compound	system	theory	largest Cl-Sn-Cp angle [degrees]
gaseous SnCpCl3⁻	doublet, anion of: trichloro(cyclopentadienyl)tin	ωB97X-D3(BJ)	137
gaseous SnCpCl3⁺	doublet, cation of: trichloro(cyclopentadienyl)tin	ωB97X-D3(BJ)	115